crystal & space group & system & theory & B_0 [GPa] \\
\hline
CdAs & P42/mnm & - & r2SCAN+rVV10 & 56 \\
HfCu & P4/nmm, No. 129 & no spin & DFT-PBE & 127 \\
Cs2AgNbS4 & Fddd, No. 70 & - & r2SCAN+rVV10 & 19 \\
YAgSi & P-62m, No. 189 & - & DFT-r2SCAN & 94 \\
Th3Ru4Os2P6 & I4/mmm, No. 139 & - & DFT-r2SCAN & 146 \\
CsCl-type PtAl & - & - & DFT-PBE & 186 \\
Nb2Re4BeC & Amm2, No. 38 & no spin & DFT-r2SCAN & 307 \\
Th2Ni2Sn & Cmmm & - & DFT-r2SCAN & 100 \\